Calculated properties

rev-vdW-DF2 gives (CH$_{3}$)$_{3}$CNH$_{2}$ adsorbed on aluminum-terminated Al$_{3}$Ta(110) after deposition of 17.2 at./nm² of aluminum (simulation cell of 1.4 nm² in the surface plane) a closest N(ads)–Al(surf) contact of 2.10 Å, an intra-adsorbate C–C bond length of 1.53 Å and a carbon–nitrogen bond length in the adsorbate of 1.51 Å.
ωB97M-V/SMD//B3LYP-D4 predicts that the aqueous cleavage of the Si-O bond of Si(OSiH3)2(OH)-OH (a cluster model of SiO2) by water (3 further explicit waters, in pure water, associative path) (remark: this method missed its lab check) has a free energy of the pre-reaction complex with respect to the isolated reactants at 25 °C of 12.0 kJ/mol, a Gibbs free energy of the first transition state (Si-O bond formation) relative to the separated reactants at 25 °C of 53.2 kJ/mol, a ΔG(INT1, adduct) at 25 °C relative to separated reactants of 47.1 kJ/mol, a G(INT2, adduct) − G(separated reactants) at 25 °C of 89.9 kJ/mol, an Int3 adduct free energy vs. free reactants (25 °C) of 49.5 kJ/mol and a Gibbs free energy change from the separated reactants to the product complex at 25 °C of 11.7 kJ/mol.
PBEsol ΔSCF on r2SCAN+rVV10 geometries predicts that a surface O atom (bonded to Hf, and to Ga of the adsorbate; accepting an H bond from O; level with the adsorbate-free surface's top heavy atom) beside the adsorbed product of the step O-H* + Ga(NMe2)3 → O-Ga(NMe2)2* + HNMe2 on hydroxylated monoclinic HfO2(-111), with 2.3 terminal OH and 2.3 bridging OH per nm² (coverage 0.76 per nm²) (remark: its lab check passed, but had no case like this; the product may have lower forms) has a binding energy E$_{b}$ of the oxygen 1s level with respect to the vacuum level of the surface without adsorbates (calibrated to one measured line) of 534.86 eV and an O 1s core-level shift with respect to the substrate line of -0.49 eV.
LAK on r2SCAN geometries predicts that an H atom (neighbours Ga at 1.66 Å (which has 4 O), In at 2.38 Å (5 O); nearest O at 2.56 and 2.57 Å) at an O vacancy holding one H (charge +1; as H on metal; the missing O was bonded to 1 In, 2 Ga and 1 Zn; nearest metals Ga at 2.0 Å, Zn at 2.1 Å, In at 2.3 Å, Ga at 2.4 Å and Ga at 3.4 Å) in amorphous mixed oxide of indium, gallium and zinc in the atomic proportions 2:3:1 (remark: such values missed their lab check, which had only other elements; a learned potential made the glass; includes a lasting rearrangement of the glass) has a ²H quadrupole coupling constant C_Q of 0.063 MHz and a quadrupolar asymmetry of 0.13.
PBE0-D3(BJ)//ωB97X-D3(BJ) predicts that the gas-phase silylation reaction MoI$_{4}$ + SiH$_{2}$Cl$_{2}$ → Mo(SiHCl$_{2}$)I$_{3}$ + HI (remark: not checked against measurements) has a ΔH$_{rxn}$ at 298 K of 86.8 kJ/mol.
DD-PBE0 on HSE06 geometries gives Nb replacing Ga in 3C-GaP (charge +1, spin 1/2, about D2d symmetry, nucleus: Ga with 4 P at 2.36 Å, 7.72 Å from the atom with the most spin, mean of 8 alike) a N↑ − N↓ in the atom's Voronoi cell of 0.001 electrons.
rev-vdW-DF2 predicts that the band of the bend of OH bonded to Si (the highest in wavenumber of 3 such; one mode per cell) at the reacting site before the step O-Ru(C5H5)(CO)2* + H2O → O-Ru(OH)(CO)2* + CpH (earlier: RuCpEt(CO)2 binds at O-H and loses Et as C2H6) on α-cristobalite SiO$_{2}$(101) surface with 4.9 single silanol groups per nm² (lateral cell size 1.6 nm²) (remark: not checked against measurements) has an IR intensity per cell with the field normal to the surface of 43 km/mol.
r2SCAN+rVV10 gives a Pca2_1-phase Hf$_{0.5}$Zr$_{0.5}$O$_{2}$(001) slab between two ZrN(001) contacts held at the same potential (8 cation planes thick, ordered alloy, rock-salt ZrN strained to fit the film, abrupt single-domain model, polarization counted from cubic fluorite, polarized from bottom to top, with one O moved from the film's outermost layer into the electrode at the bottom interface, one per 53 Å², neutral cell) (remark: this method missed its lab check; the defect may be spread over several sites; includes a slide or shear of the stack; includes the electrode's rearranging) a total-energy change for uptake of that oxygen atom by the electrode of 3.42 eV.